{"formula": "orthorhombic ZrMnP", "sg": "Pnma", "xc": "r²SCAN", "elastic constant C44 [GPa]": 125, "elastic constant C55 [GPa]": 103, "elastic constant C66 [GPa]": 153}
{"formula": "hexagonal CaNi3PdB", "sg": "P6/mmm", "xc": "r²SCAN", "elastic constant C11 [GPa]": 226, "elastic constant C12 [GPa]": 94.8, "elastic constant C13 [GPa]": 98.0, "elastic constant C33 [GPa]": 282, "elastic constant C44 [GPa]": 53.2}
{"formula": "triclinic Rb2AgPS4", "sg": "P-1", "xc": "r2SCAN+rVV10", "elastic constant C24 [GPa]": -1.3, "elastic constant C25 [GPa]": -2.1, "elastic constant C26 [GPa]": -7.1, "elastic constant C34 [GPa]": -0.2, "elastic constant C35 [GPa]": -4.0, "elastic constant C36 [GPa]": 2.4}
{"formula": "Cs2TiF6", "sg": "Fm-3m", "xc": "r²SCAN", "elastic constant C11 [GPa]": 25.4, "elastic constant C12 [GPa]": 13.4, "elastic constant C44 [GPa]": 6.6}
{"formula": "tetragonal HfNiAu", "sg": "I4mm", "xc": "r²SCAN", "elastic constant C11 [GPa]": 222, "elastic constant C12 [GPa]": 155, "elastic constant C13 [GPa]": 134, "elastic constant C33 [GPa]": 280, "elastic constant C44 [GPa]": 64.1, "elastic constant C66 [GPa]": 116}
{"formula": "orthorhombic HfNi2B4", "sg": "Immm", "xc": "r²SCAN", "elastic constant C11 [GPa]": 535, "elastic constant C12 [GPa]": 130, "elastic constant C13 [GPa]": 115, "elastic constant C22 [GPa]": 420, "elastic constant C23 [GPa]": 123, "elastic constant C33 [GPa]": 574}
{"formula": "monoclinic C5H5NO3SZn", "sg": "P21/c", "xc": "r2SCAN+rVV10", "elastic constant C44 [GPa]": 7.5, "elastic constant C55 [GPa]": 13.5, "elastic constant C66 [GPa]": 9.6, "elastic constant C15 [GPa]": -2.8, "elastic constant C25 [GPa]": -0.2, "elastic constant C35 [GPa]": -11.0}
{"formula": "monoclinic HfZrS6", "sg": "Pm", "xc": "r2SCAN+rVV10", "elastic constant C46 [GPa]": 0.8}
{"formula": "tetragonal Hf2Pd2AlBi", "sg": "I-42d", "xc": "r²SCAN", "elastic constant C11 [GPa]": 189, "elastic constant C12 [GPa]": 96.5, "elastic constant C13 [GPa]": 93.0, "elastic constant C33 [GPa]": 187, "elastic constant C44 [GPa]": 67.3, "elastic constant C66 [GPa]": 66.1}
{"formula": "triclinic VW3(PO4)6", "sg": "P1", "xc": "r2SCAN+U", "elastic constant C45 [GPa]": 2.8, "elastic constant C46 [GPa]": 5.1, "elastic constant C56 [GPa]": 9.0}
{"formula": "monoclinic Pd8Ga2As", "sg": "C2/m", "xc": "r²SCAN", "elastic constant C46 [GPa]": 11.3}
{"formula": "orthorhombic TmPd2Si", "sg": "Pnma", "xc": "r²SCAN", "elastic constant C11 [GPa]": 197, "elastic constant C12 [GPa]": 117, "elastic constant C13 [GPa]": 109, "elastic constant C22 [GPa]": 252, "elastic constant C23 [GPa]": 95.6, "elastic constant C33 [GPa]": 201}
{"formula": "orthorhombic Sc6NiZn5", "sg": "Cmmm", "xc": "r²SCAN", "elastic constant C11 [GPa]": 165, "elastic constant C12 [GPa]": 28.7, "elastic constant C13 [GPa]": 67.1, "elastic constant C22 [GPa]": 169, "elastic constant C23 [GPa]": 63.9, "elastic constant C33 [GPa]": 129}
{"formula": "orthorhombic LaMgZn", "sg": "Pmma", "xc": "r²SCAN", "elastic constant C44 [GPa]": 12.3, "elastic constant C55 [GPa]": 14.9, "elastic constant C66 [GPa]": 23.2}
{"formula": "hexagonal Cu2HfGa", "sg": "P63/mmc", "xc": "r²SCAN", "elastic constant C11 [GPa]": 239, "elastic constant C12 [GPa]": 115, "elastic constant C13 [GPa]": 95.2, "elastic constant C33 [GPa]": 244, "elastic constant C44 [GPa]": 70.7}
{"formula": "AlTeS2", "sg": "R-3m", "xc": "r²SCAN", "remark": "elastically unstable", "elastic constant C11 [GPa]": 92.3, "elastic constant C12 [GPa]": 78.4, "elastic constant C13 [GPa]": 30.7, "elastic constant C33 [GPa]": 246, "elastic constant C44 [GPa]": 1.9, "elastic constant C14 [GPa]": 5.1}